| Crystal | Symmetry | System | Method | Result |
|---|---|---|---|---|
| C12H8N2Se4 | P-1 | - | rVV10 | calculated smallest valence-to-conduction band gap at the same k-point 0.515 eV |
| α-Bi2O3 | P21/c | +1.5% biaxial strain in the (001) plane | DFT (r2SCAN) | longest Bi bond length in the first coordination shell 2.833 angstrom; εzz (z normal to the (001) plane) -0.725 % |